formula  symmetry  theory  result
CaRh$_{2}$PdB  P4/mmm  r2SCAN  principal component of the electric field gradient at the palladium site -6.58 ×10²¹ V/m²; asymmetry parameter η of the Pd EFG tensor 0.00; Pd quadrupolar coupling magnitude 105 MHz; max. NQR freq. (Pd) 31.5 MHz; principal component of the electric field gradient at the boron site 0.40 ×10²¹ V/m²; asymmetry parameter η of the B EFG tensor 0.00
Sr$_{8}$MgPd$_{2}$  C2/m  r2SCAN  principal component of the electric field gradient at the magnesium site -0.93 ×10²¹ V/m²; asymmetry parameter η of the Mg EFG tensor 0.10; Mg quadrupolar coupling magnitude 4.46 MHz; max. NQR freq. (Mg) 1.34 MHz; principal component of the electric field gradient at the palladium site -2.44 ×10²¹ V/m²; asymmetry parameter η of the Pd EFG tensor 0.24